- Al4GaInN6 [P3m1], at 5 GPa: DFT (PBEsol) volume change -2.534 %